| formula | space group | method | magnetic moment per atom [μB per atom] |
|---|---|---|---|
| Na2CuFeO4 | P42/m | r2SCAN+U | 0.0 |
| monoclinic Zn2PdNiMn | #10 | r2SCAN | 0.8 |